When dissolved Mn in Ni3Si (trinickel silicide) (Pm-3m) (rich limits set by the pure elements or spontaneous vacancies, ignoring other compounds) is calculated with optB86b-vdW on r²SCAN geometries (remark: the same calculation in r2SCAN missed its lab check; this route is in doubt), the equilibrium activation energy for diffusion by the Ni vacancy mechanism, relative to its most stable site (Ni-rich limit) is 2.95 eV and the activation energy for Ni-vacancy-mediated diffusion at equilibrium under Si-rich conditions, referenced to the most stable site is 1.93 eV. When dissolved Ag in NiSi2 (nickel disilicide) (Fm-3m) (rich limits set by the pure elements or spontaneous vacancies, ignoring other compounds) is calculated with PBEsol on r²SCAN geometries (remark: the same calculation in r2SCAN missed its lab check; this route is in doubt), the equilibrium activation energy for diffusion by the Ni vacancy mechanism, relative to its most stable site (Ni-rich limit) is 8.75 eV, the activation energy for Si-vacancy-mediated diffusion at equilibrium under Ni-rich conditions, referenced to the most stable site is 1.49 eV, the activation energy for Ni-vacancy-mediated diffusion at equilibrium under Si-rich conditions, referenced to the most stable site is 5.36 eV and the equilibrium activation energy for diffusion by the Si vacancy mechanism, relative to its most stable site (Si-rich limit) is 2.17 eV. We ran PBEsol on r²SCAN geometries on dissolved Ir in intermetallic Ni2Al3 (P-3m1) (rich limits set by the pure elements or spontaneous vacancies, ignoring other compounds) (remark: the same calculation in r2SCAN missed its lab check) and found that its equilibrium activation energy for diffusion by the Ni vacancy mechanism, relative to its most stable site (Ni-rich limit) is 5.02 eV and its activation energy for Ni-vacancy-mediated diffusion at equilibrium under Al-rich conditions, referenced to the most stable site is 3.46 eV.